Computed values

crystal; symmetry; functional; remark; energy of mixing from InGa2Al3P6 and InB2Al3P6 in the Cm structure [meV/atom]
monoclinic InGaBAl3P6; Cm, #8; rSCAN; doubtful: it includes the strain energy of another functional's geometry; 28.87